DFT results

Al3 Os2 [I4/mmm], stoichiometric compound
functional: RPBE + transition-state theory with r2SCAN vibrations
remark: the same calculation in r2SCAN missed its lab check on diffusion in compounds; a lower path may exist; uses lower magnetic states in which it wasn't relaxed
E$_a$(D$_f$.u., ∥ c, 300 °C) for net transport of whole formula units, non-tracer: 5.40 eV
log10 D$_c$ of whole formula units (D$_c$ in cm²/s, net transport along c, not tracer) at 100 °C: -72.8
log10 D$_c$ of whole formula units (D$_c$ in cm²/s, net transport along c, not tracer) at 300 °C: -47.6
log10 D$_c$ of whole formula units (D$_c$ in cm²/s, net transport along c, not tracer) at 400 °C: -40.5

gas-phase electron–RhOBr collision process yielding the RhBr⁺ fragment ion, a neutral O atom and 2 free electrons
functional: ωB97M-V//ωB97X-D3(BJ)
remark: not checked against measurements; unsure, as CCSD(T) disagrees
thermochemical threshold E$_{th}$(0 K): 12.26 eV

Ir(111) slab with a p(2×2) array of O adatoms in threefold fcc positions (¼ monolayer), Hf atom (bonded to 3 N and 5 C, and to O of the surface) of intact adsorbed HfCp(NMe2)3, θ = 0.98 nm⁻²
functional: r2SCAN ΔSCF on r2SCAN+rVV10 geometries
remark: its lab check passed, but had no case like this; its calibration, in a metal, may not carry over; less sure for a transition metal in a compound
binding energy E$_b$ of the hafnium 4f7/2 level with respect to the Fermi energy after calibration to one experimental line: 15.53 eV

reaction Ni(Me-amd)2* → Ni(Me-amd)* + Me-amd* on Al/Ni-terminated NiAl(110), Me-amd: N,N'-dimethylacetamidinate
functional: RPBE//rev-vdW-DF2
remark: this method puts whole depositions too far uphill
ΔE of reaction with adsorbates at infinite separation: -0.51 eV

gas-phase dissociation InMe(tBu)⁺ → InMe + tBu⁺
functional: ωB97M-V//ωB97X-D3(BJ)
remark: not checked against measurements
0 K dissociation energy: 1.60 eV

OH-terminated amorphous InGaZnO$_4$ (6.9 OH nm⁻²), reaction HfCl4 → HfCl3* + Cl* at a full inhibitor layer of (dimethylamino)trimethylsilane (bound by SiMe3(NMe2) + H* → SiC3H9* + C2H7N; 3.4 per nm²), slab cell with a surface area of 1.16 nm²
functional: HSE06-D3(BJ)//r2SCAN+rVV10
remark: not checked against measurements; from a constrained structure, not a true saddle; one patch of a glass that a learned potential made; the slab has a lower form
transition-state energy referenced to the reactants at infinite separation: 0.96 eV
activation barrier from the adsorbed state: 1.44 eV
inhibitor-induced shift in transition-state energy (inhibited minus uninhibited surface, each at its best site): 2.82 eV

gaseous CoI2⁺, quintet, cation of: cobalt diiodide
functional: PBE0-D3(BJ)//ωB97X-D3(BJ)
remark: the triplet is spin-contaminated, so the true gap may differ much; a ground state's spin is unsure
triplet–quintet electronic energy gap, E(triplet) − E(quintet): 0.12 eV

acid dissociation [Zn(C$_2$H$_7$O$_7$P$_2$)(H$_2$O)$_4$]⁺ ⇌ [Zn(C$_2$H$_6$O$_7$P$_2$)(H$_2$O)$_4$] + H⁺ in water, ligand, in any protonation state: 1-hydroxyethane-1,1-diphosphonate
functional: ωB97M-V/SMD//B3LYP-D4 with no outer waters and a literature proton hydration energy
remark: this method missed its lab check; the method's mean absolute error on like measurements is 4.1 log units
pKa (25 °C): -2.4
standard-state reaction Gibbs free energy (25 °C): -13.4 kJ mol⁻¹

the reaction Hf(N(CH3)2)(NH)* → Hf(N(CH3)2)* + NH* on Hf/N-terminated HfN(100)
functional: optB88-vdW//rev-vdW-DF2
remark: this method puts whole depositions too far uphill; the program warned about an electronic state
ΔE of reaction with adsorbates at infinite separation: 2.23 eV

Cu (copper) [Fm$\bar{3}$m], Mo_Cu at the 1/2⟨110⟩ edge dislocation, slip vector 1/2⟨110⟩ on (111), line sense along ⟨112⟩, one defect per 8.7 Å of dislocation length
functional: r2SCAN on PBEsol geometries
remark: this method missed its lab check
defect–dislocation binding energy, positive for attraction: 0.18 eV

Si–N bond rupture upon H$_3$PO$_4$ attack on the silicon nitride model compound Si(NH$_2$)$_3$-NH$_2$ in aqueous media, 3 additional H2O treated explicitly, etchant at 1 mol dm⁻³, associative route as a second alternative to the lowest found
functional: r2SCAN-D4/SMD//B3LYP-D4
remark: this method missed its lab check; ωB97M-V's Si-N barriers are far below those from measured etch rates
Gibbs free energy barrier at 25 °C (largest rise from the reactants or any preceding minimum): 45.7 kJ mol⁻¹

gaseous Mo(NH2)⁻, quintet, anion of: amidomolybdenum
functional: B2GP-PLYP-D3(BJ)//ωB97X-D3(BJ)
E$_{elec}$(S=3) − E$_{elec}$(S=2): 0.32 eV

gas-phase dissociative electron attachment e⁻ + CuCp(NMe3) → Cu(NMe3)⁻ (as loosely held pieces) + Cp
functional: r2SCAN-D4//ωB97X-D3(BJ)
remark: not checked against measurements
thermochemical threshold E$_{th}$(0 K): 2.59 eV

zinc blende aluminum monophosphide, substitutional Zr impurity at the Al site (Zr$_\text{Al}$), q = +1
functional: PBEsol (partly with r2SCAN force constants) + T-matrix
remark: not checked against measurements; the defect's scattering is probably a little low; a weak resonance can come from the cell's size; from a small supercell, whose images affect the defect strongly
frequency of resonant phonon scattering: 2.2 THz

the gas-phase dissociation Ti(C5Me5)(OMe)2⁻ → Ti(OMe)2 + C5Me5⁻
functional: ωB97M-V//ωB97X-D3(BJ)
remark: not checked against measurements; a ground state's spin is unsure; more diffuse functions might bind the anion more; the ion is at best metastable
0 K dissociation energy: 2.58 eV

baddeleyite (zirconium(IV) oxide), N-vacancy pair (N$_\text{O}$–v$_\text{O}$), charge 0, spin 1/2, on the O site with 4 Zr at a mean 2.21 Å and the O site with 3 Zr at a mean 2.09 Å, about C1 symmetry, nucleus: Zr with 5 O at 2.09 to 2.18 Å and 1 N at 2.12 Å, 4.14 Å from the atom with the most spin
functional: PBEsol on HSE06 geometries
remark: hardly checked against measurements for such a metal; much of the isotropic part may be the PAW potential's error; the isotropic part is numerically unsure by about 3 MHz; the orbital term is left out, and may be large; the isotropic part lacks core polarization
isotropic ⁹¹Zr HFCC: -39.0 MHz

Y_Zr–V_O pair at the 180° (010) DW in polar o-phase ZrO$_2$ (Pca2_1), tetragonal mode unflipped at the wall, zero polar-layer shift, total defect charge +1, sites (0, 0, 0) and (-0.25, -0.25, 0.25) of the nonpolar prototype cell, 3-fold O site, areal pair density 1/(54 Å²)
functional: r2SCAN+rVV10
remark: not checked against measurements; uncorrected for its images' field, which can attract the wall
magnitude of ΔE between the domains on either side of the wall: 0.032 eV

O-covered Al(100) at a coverage of 9.4 O atoms/nm², starting from the clean surface, removal of one surface atom as Al(g), A = 1.27 nm² per surface cell
functional: rev-vdW-DF2//r2SCAN+rVV10
remark: not checked against measurements; a rebuilt layer, which a real surface needn't reach; an upper bound
energy cost of removal at the easiest site found, with any ligands abstracted from the surface: 4.59 eV

Al5W [P6322], jump of one host Al atom into a neighboring Al vacancy, 2.75 Å jump with fractional vector 0.34, 0.34, 0.25, from the 2b Al site to the 6g Al site
functional: LAK + a wind-force scattering model
remark: the same calculation in r2SCAN missed its lab check; the calculated sign isn't robust; its sign is often wrong in transition metals
electron-wind parameter K = ρZ_wind for I ∥ jump vector, counted negative when the wind drives the atom along the electron flow: -18 μΩ·cm

reaction Ru(CO)* → Ru* + CO* on Ru/Si-terminated CsCl-type RuSi(110)
functional: harmonic transition-state theory on RPBE//rev-vdW-DF2
log10 k$_{fwd}$ (s⁻¹) at 200 °C: 5.0
log10 k$_{fwd}$ (s⁻¹) at 300 °C: 6.3
log10 k$_{fwd}$ (s⁻¹) at 400 °C: 7.1
log10(k$_{rev}$/s⁻¹) at 300 °C, per site at unit coverages: 8.7

bare Ru(0001) surface, ordered monolayer of the thiol C6H6S (R-SH → RS* + ½ H2, R = phenyl), coverage 3.97 molecules nm⁻², 2 per surface cell
functional: rev-vdW-DF2
average number of molecule–surface bonds: 3 per molecule
average adsorbate–substrate bond length d(S–Ru): 2.31 Å

Hf$_2$Si$_2$O$_5$N$_2$ in the amorphous state, reaction Si-N + H2O → Si-OH + H-N of one molecule with one Si-N bond, at one 1.69 Å bond picked as typical, with the attacked Si bonded to 3 O and 1 N, and the leaving N to 2 Si and 1 Hf at angles of 121° and 139° to the bond
functional: transition-state theory on r2SCAN+rVV10
remark: not checked against measurements; a learned potential made the glass; other bonds change too; the search is unsure in glasses with a metal; includes the molecule's move from another atom, where it may react more easily; the attacked bond doesn't fully break; no tunnelling or back reaction
decadic logarithm of the rate coefficient in s⁻¹ for a molecule in the site neighbouring the bond at 400 °C: -3.5
decadic logarithm of the rate coefficient in s⁻¹ for a molecule in the site neighbouring the bond at 900 °C: 3.7

Si–Si bond cleavage in Si(GeH$_3$)$_2$(OH)-SiH$_3$ (SiGe cluster model) by H2O in aqueous solution, associative reaction in pure water with 3 more waters included explicitly, alternative to the lowest route found
functional: ωB97M-V/SMD//B3LYP-D4
remark: this method missed its lab check
Gibbs free energy barrier at 25 °C (largest rise from the reactants or any preceding minimum): 110.3 kJ mol⁻¹

atomic I adsorbed on Si-terminated C54-TiSi2(111)
functional: detailed balance with unit sticking on r2SCAN+rVV10//rev-vdW-DF2
remark: the same calculation in rev-vdW-DF2 missed its lab check on binding energies
log10 of the rate constant for desorption in s⁻¹ at 200 °C: -11.9
log10 of the rate constant for desorption in s⁻¹ at 300 °C: -7.4
log10 of the rate constant for desorption in s⁻¹ at 400 °C: -4.3

dissociation of adsorbed C$_2$H$_6$ into adsorbed C$_2$H$_5$ and H on Mo(321)
functional: r2SCAN+rVV10//rev-vdW-DF2
remark: not checked against measurements
ΔE of reaction with adsorbates at infinite separation: -1.07 eV

β-Si3N4 [P63/m], P on Si's site next to a vacancy of N, in its lowest form at each charge
functional: HSE
remark: not checked against measurements
relaxation volume ΔV$_{rel}$ of the +2 charge state, Fermi energy at the valence band edge: -1.9 Å3
relaxation volume at charge +2, Fermi level at the bottom of the conduction band: 2.5 Å3
rate of change of the formation energy with equibiaxial tensile strain in (001), charge +2, Fermi level at the top of the valence band: -86 meV/%
strain derivative of the defect formation energy for uniaxial stress along [100] (tensile strain positive), charge state +2, E$_F$ at the VBM, minimum over defect orientations: -89 meV/%
upper limit over orientations of the formation energy vs. tensile strain slope, uniaxial stress along [100], charge +2, Fermi energy at the valence band edge: 69 meV/%

one Pt atom on substrate-free graphene with a V$_6$ hole (one C6 ring removed) and one F attached to each of its 6 rim atoms
functional: RPBE on r2SCAN+rVV10 geometries
remark: the same calculation in r2SCAN+rVV10 missed its lab check
ΔE$_{TS}$ for atom permeation, referenced to the gas-phase atom: 0.37 eV
relative energy of the pass-through transition state (zero: adatom on pristine sheet): 1.46 eV

diamond cubic elemental silicon, Ca interstitial (Ca$_\text{i}$), total magnetic moment 0 μB for q = +2 and 1 μB for q = +1
functional: r²SCAN
remark: depends on the cell's size; such values missed their lab check
Franck–Condon relaxation energy in charge state +2 after a vertical transition from charge state +1: 0.02 eV
Huang–Rhys factor in charge state +2, starting from the geometry of charge state +1: 0.53
accepting-mode phonon energy ħΩ for charge state +2, along the +2/+1 configuration coordinate: 31 meV
Franck–Condon relaxation energy in charge state +1 after a vertical transition from charge state +2: 0.01 eV
Huang–Rhys factor in charge state +1, starting from the geometry of charge state +2: 0.33
accepting-mode phonon energy ħΩ for charge state +1, along the +2/+1 configuration coordinate: 29 meV

short-circuited Pt(111)/wurtzite Al$_{0.67}$Sc$_{0.33}$N(0001)/Pt(111) capacitor, 8 cation planes thick, ordered alloy with zigzag chains of the rarer cation, fcc Pt strained to fit the film, abrupt single-domain model, with 1/3 H added for each outermost cation at its top interface, at the bottom electrode
functional: RPBE on r2SCAN+rVV10 geometries
remark: the same calculation in r2SCAN+rVV10 missed its lab check; includes any change in the interface's bonding
electron barrier change ΔΦ$_n$ upon polarization switching (away from the electrode minus toward it): -0.28 eV

single-silanol-terminated (101) surface of α-cristobalite SiO$_2$ with a hydroxyl density of 4.9 nm⁻², etch step (*O)3SiH + HF(g) → (*O)2SiHF + *OH (HF breaking the Si-O back bond), 1.63 nm² slab model
functional: transition-state theory on HSE06-D3(BJ)//r2SCAN+rVV10
remark: r2SCAN+rVV10 missed its lab check on barriers
base-10 logarithm of the reaction rate in s⁻¹ per unoccupied site, starting from the gaseous reactant at 1 Torr and 250 °C: -6.0
base-10 logarithm of the reaction rate in s⁻¹ per unoccupied site, starting from the gaseous reactant at 1 Torr and 600 °C: -2.5
base-10 logarithm of the first-order rate constant in s⁻¹ for reaction of the adsorbed reactant at 25 °C: -12.6
base-10 logarithm of the first-order rate constant in s⁻¹ for reaction of the adsorbed reactant at 250 °C: -1.9
base-10 logarithm of the first-order rate constant in s⁻¹ for reaction of the adsorbed reactant at 600 °C: 3.7

amorphous In-Ga oxide (In:Ga = 2:1), O atom (bonded to 4 In; to 3 In without the defect; 2.77 Å from the defect) at interstitial H (charge -1; as H on metal; nearest metals In at 1.9 Å, Ga at 2.4 Å, In at 2.6 Å, Ga at 2.9 Å and In at 3.0 Å)
functional: r²SCAN
remark: not checked against measurements; a learned potential made the glass; usually not the lowest form at this charge; without the cell's charged background, about 0.2 eV higher per unit of positive charge; with the core hole its sign may differ
ΔE$_B$(O 1s, initial state) with respect to the pristine-film O average: 0.47 eV
initial-state ΔBE(O 1s) vs. the same atom without the defect: 0.16 eV

bare a-HfO$_2$, reaction Hf* + 2 BBr3(g) → [2 B in Hf's place, with 2 Br adsorbed]* + HfBr4(g) at a top Hf atom (originally bonded to 5 O), A = 1.19 nm² per surface cell
functional: RPBE//r2SCAN+rVV10
remark: not checked against measurements; one patch of a glass that a learned potential made; the new atom lies far from the old one's site
ΔE$_{rxn}$ of the conversion: -3.96 eV